Calculated properties

| Compound | Case | Theory | Remark | d_min(Cl_molecule–Hf_surface) [Å] | d_min(Hf_molecule–O_surface) [Å] | Height of the precursor Hf atom above the topmost heavy atom of the undisturbed layer [Å] | net Bader charge of the adsorbed molecule [e] |
|---|---|---|---|---|---|---|---|
| amorphous HfO2 with 6.7 OH per nm² | trichloro(cyclopentadienyl)hafnium adsorbed on a full inhibitor layer of (dimethylamino)trimethylsilane (bound by SiMe3(NMe2) + H* → SiC3H9* + C2H7N; 2.5 per nm²), less one molecule per cell,, 1.19 nm² cell | r2SCAN+rVV10 | one patch of a glass that a learned potential made | 2.70 | 2.10 | -2.8 | -0.11 |